Formula & Space group & Case & Method & Remark & Result & experiment \\
\hline
Sn$_3$Nb$_2$S$_6$Se$_4$ & P1 & - & r2SCAN+rVV10 & - & calculated gap between filled and empty levels 0.132 eV & - \\
Ir3InAl2 & P4/mmm & neutral Ir-on-Al antisite, 24-atom cell, from the pure elements & DFT-PBEsol & - & defect formation energy 3.48 eV & - \\
La2SeF2Cl2 & R-3m & - & rVV10 & - & hole mass (harmonic mean over directions) 0.975 m_e; shear modulus (Hill average) 22.98 GPa; Young's modulus (Hill average) 58.77 GPa; elastic constant C11 126.7 GPa; elastic constant C12 61.58 GPa & - \\
UOS & P4/nmm & (100)-oriented surface, 3.7 Å film & PBEsol+SOC & - & surface energy 0.61 J/m2 & - \\
KCl$_2$ & C2/m & (010)-oriented surface, 10.8 Å film & TASK & - & ionization energy 5.85 eV & - \\
Ta6IrRh & Pm-3 & - & OFR2 & - & density of states within about 0.4 eV of the Fermi level 0.592 states/eV per atom & - \\
BaMo2F8 & Immm & (010) surface, 8.3 Å film & r2SCAN+D3(BJ) & not the ground state & ionization energy 5.44 eV & - \\
NiCo & P$\bar{6}$m2 & - & PBEsol+SOC & - & net moment 1.16 μB/atom & Co0.5Ni0.5 (alloy, Fm-3m): saturation moment per atom 1.14 μB \\
TiZrSi & P4/nmm & - & PET-OMAD-S (machine-learned potential) & - & volume 17.2 Å³/atom & - \\
AgAuSr & P$\bar{6}$m2 & (11$\bar{2}$0)-oriented surface, 4.7 Å film & DFT (LDA) & doubtful & work function 3.74 eV & - \\
FeCo2Ni2 & I4mm & Au substituting for Ni (next to 4 Fe and 8 Ni), 25% Au & r2SCAN+rVV10 & - & density of states within about 0.4 eV of the Fermi level 0.799 states/eV per atom; spin polarisation near the Fermi level -65.95 %; net spin moment of the cell 15.07 μB; largest spin moment on one atom 2.993 μB & - \\
Ir$_4$LaGe$_6$ & I$\bar{4}$2m & (001)-oriented surface, 4.5 Å film & DFT (r2SCAN) & - & work function 4.89 eV & - \\